Calculated properties

Ca2MnCoSi2 (P-4m2) was studied in r2SCAN (remark: the magnetic order is undecided), where its net moment equals 0.3 μB per atom.